| crystal | system | method | remark | initial-state Zn 1s binding-energy shift (relative to its element's mean in the defect-free film) [eV] | initial-state Zn 1s binding-energy shift (relative to the same atom without the defect) [eV] |
|---|---|---|---|---|---|
| InGaZnO$_{4}$ in a low-density amorphous state at 5.24 g/cm³ | Zn atom (bonded to 5 O; to 4 O without the defect; 3.79 Å from the defect) at an O vacancy (charge +2; the missing O was bonded to 1 In, 2 Ga and 1 Zn; nearest metals Ga at 1.9 Å, Ga at 2.0 Å, Zn at 2.1 Å, In at 2.5 Å and Zn at 3.7 Å) | r2SCAN | not checked against measurements; a learned potential made the glass; includes a lasting rearrangement of the glass; without the cell's charged background, about 0.2 eV higher per unit of positive charge; with the core hole its sign may differ | -0.05 | 0.02 |